{"formula": "orthorhombic GeGa₂O₄", "sg": "Ama2, #40", "case": "Sn_Ga center, on 1 of 12 sublattice sites", "xc": "vdW-DF-cx", "net spin magnetization integrated over the cell [μB]": 0.999, "maximum spin magnetic moment on a single atom [μB]": 0.315}
{"formula": "Ni4CuAg2", "sg": "Cmcm", "xc": "DFT (PBEsol)", "DOS within ~0.4 eV of EF [states/eV per atom]": 1.097, "spin polarization near EF [%]": -55.13, "maximum spin magnetic moment on a single atom [μB]": 0.570, "mixing energy relative to Ni₄Cu₃ and Ni₄Ag₃ in the I4/mmm structure [meV per atom]": 34.91}
{"formula": "HfCoPt2", "sg": "I4/mmm", "case": "(100) surface, 5.8 Å film", "xc": "DFT (r2SCAN)", "net spin moment [μ_B/atom]": 0.36}
{"formula": "Ni3Zn2O8", "sg": "C2/m", "case": "S substituting for O (next to 3 Ni), 12.5% S", "xc": "PBEsol+SOC", "remark": "doubtful: the moment doesn't fit the electron count, so bands are partly filled on this k-mesh", "net spin magnetization integrated over the cell [μB]": 0.864, "maximum spin magnetic moment on a single atom [μB]": 0.459, "max. abs. orbital moment on a single atom [μB]": 0.051}
{"formula": "tetragonal CeOs₂Si₂", "sg": "I4/mmm, #139", "xc": "DFT (PBEsol)", "DOS within ~0.2 eV of EF [states/eV per atom]": 1.048}
{"formula": "monoclinic K₂SnHfSe₄", "sg": "P2/m, #10", "case": "Sb_Sn center, on 1 of 4 sublattice sites", "xc": "vdW-DF-cx", "remark": "doubtful: it includes the strain energy of another functional's geometry", "energy of substitution [eV]": 1.01}
{"formula": "hexagonal RuCo₅Cu₂", "sg": "P-6m2, #187", "case": "Mn_Co center (site 2 of 3), 20% Mn-doped", "xc": "HISS", "DOS within ~0.4 eV of EF [states/eV per atom]": 0.294, "spin polarization near EF [%]": -27.01, "net spin magnetization integrated over the cell [μB]": 12.16, "maximum spin magnetic moment on a single atom [μB]": 3.749}
{"formula": "cubic Nb₃V", "sg": "Fm-3m, #225", "case": "(110) surface plane, 4.5 Å thin film", "xc": "DFT (r2SCAN)", "DOS within ~0.2 eV of EF [states/eV per atom]": 1.394}
{"formula": "orthorhombic Ge₅Si₂C", "sg": "Cmm2, #35", "case": "Ge_C[0] center, pure-element reservoirs, 32-atom supercell", "xc": "DFT (PBEsol)", "defect formation enthalpy ΔHf [eV]": -2.12}
{"formula": "tetragonal BaRhB", "sg": "P4/nmm, #129", "case": "(101) surface plane, 10.8 Å thin film", "xc": "DFT-LDA", "remark": "doubtful", "DOS within ~0.2 eV of EF [states/eV per atom]": 0.742}
{"formula": "monoclinic NiCu₂Sn₄", "sg": "C2/m, #12", "case": "(001) surface plane, 15.4 Å thin film", "xc": "DFT (r2SCAN)", "specific surface energy [J/m²]": 0.71}
{"formula": "tetragonal Ni₂AuCuN", "sg": "P4/mmm, #123", "xc": "AM05", "DOS within ~0.4 eV of EF [states/eV per atom]": 0.595}